Calculated properties

Compound & Space group & Case & Functional & Result \\
\hline
Al$_{5}$P$_{4}$Sb & R3m & (0001)-plane biaxial strain: +1%, cell clamped out of plane & MGGAC & theoretical band gap E$_{g}$ 0.78 eV \\
Al$_{2}$NP & Pmn2$_{1}$ & - & rMS-RPBEl & enthalpy of formation -0.71 eV/atom \\
SnCu$_{4}$Ag & F-43m & - & DFT-PBEsol & intrinsic resistivity at 300 K 11.0 μΩ cm \\
RuZrN & P4/nmm & - & PBEsol+DMFT & maximum long-time d-shell magnetic moment in the paramagnetic phase 0.217 μB; instantaneous d-shell moment (maximum over sites) 1.537 μB; ratio of the quasiparticle effective mass to the band mass 1.238 \\